DFT results

formula  case  theory  remark  d_min(F_ads-Hf_surf) [Å]  d_min(H_ads-O_surf) [Å]  shortest hydrogen bond donated by surface O-H groups, H···F distance [Å]
adsorbed HF on a bare monoclinic HfO₂ (001) surface  coverage 0.95 per nm², reacted: split into F (on Hf) and H (on O), 1 F-H bond opened  r²SCAN+rVV10  the surface is metastable, as it has a lower form  1.95  0.97  1.95